Computed values

| crystal | system | method | remark | result |
|---|---|---|---|---|
| free pair of neutral nitrogen and gallium atoms | collision: head-on, energy: CM frame, electronic state: lowest found | scalar-relativistic PBE0 | not checked against measurements | apsis of the collision at 1 eV 1.422 Å; apsis of the collision at 3 eV 1.338 Å; apsis of the collision at 10 eV 1.184 Å; apsis of the collision at 30 eV 0.996 Å; apsis of the collision at 100 eV 0.759 Å; apsis of the collision at 300 eV 0.558 Å |
| gaseous Mn(EtCp) | name: (ethylcyclopentadienyl)manganese | r2SCAN-D4//ωB97X-D3(BJ) | - | vertical ionization potential 6.91 eV; ionization energy (adiabatic) 6.65 eV |